| Formula | Space group | System | Theory | Result |
|---|---|---|---|---|
| ordered CdTe0.2S0.8 (1110) | I-4m2, tetragonal | top layer Cd5TeS4, then Cd5TeS4 | r2SCAN+rVV10 | outer atoms move out from slab middle (S) 0.09 Å; outer atoms move out from slab middle (Te) 0.42 Å |
| PrSiP3 (100) | Pna2_1, orthorhombic | top layer 2 P, then Si | r²SCAN | outer atoms move out from slab middle (P) -0.29 Å |
| Zr3Pd2PtIn3 (10-10) | P-62m, hexagonal | top layer a half-occupied layer of ZrPtIn, then In | r²SCAN | outer atoms move out from slab middle (Zr) -0.39 Å; outer atoms move out from slab middle (In) 0.41 Å; outer atoms move out from slab middle (Pt) -0.28 Å |
| C8HN4O2Rb (101) | P2_1/c, monoclinic | top layer OH (out of C3OH), then CN (out of CN2), a half-occupied layer of Rb2C8O2N2, N (out of CN2), 3 C (out of C3OH) and N | r2SCAN+rVV10 | outer atoms move out from slab middle (O) 0.02 Å; outer atoms move out from slab middle (H) -0.07 Å |
| C8H10Cl2MnN4O2 (110) | C2/c, monoclinic | top layer Cl, then a half-occupied layer of H and H | r2SCAN+rVV10 | outer atoms move out from slab middle (Cl) -0.10 Å |
| Co2HfGa (100) | Fm-3m, cubic | top layer a half-occupied layer of Co, then HfGa | r²SCAN | outer atoms move out from slab middle (Co) -0.15 Å |
| Ba3In4Sn4 | Immm | (100) surface, ending in Ba3In4Sn4 over Ba3In4Sn4 | r²SCAN | outer atoms move out from slab middle (In) 0.09 Å; outer atoms move out from slab middle (Sn) -0.26 Å |
| Y2AlGe3 (100) | Pnma, orthorhombic | top layer Ge, then Al | r²SCAN | outer atoms move out from slab middle (Ge) -0.16 Å |
| CsN3O4 | Pca21 | (010) surface, ending in Cs over O, O and N | r²SCAN | outer atoms move out from slab middle (Cs) -0.30 Å |
| WMnIr6 | P4/mmm | (201) surface, ending in WMnIr6 over WMnIr6 | r²SCAN | outer atoms move out from slab middle (Ir) -0.06 Å; outer atoms move out from slab middle (W) -0.12 Å; outer atoms move out from slab middle (Mn) 0.10 Å |
| Sc2SiS (110) | Cmcm, orthorhombic | top layer Sc, then S, Sc and Si | r²SCAN | outer atoms move out from slab middle (Sc) -0.11 Å |
| beta-Si3N4 (0001) | P6_3/m, hexagonal | top layer Si3N4, then Si3N4 | r²SCAN | outer atoms move out from slab middle (Si) -0.21 Å |